DFT results

Compound, Space group, Case, Method, Remark, N(E) within ~0.2 eV of E_F [states/eV per atom]
NaCl-type LaAs, -, -, vdW-DF-cx, doubtful, 0.090
NbWSi4, "C2/m, #12", "+1.5% strain along [010], no Poisson relaxation", rev-vdW-DF2, -, 0.259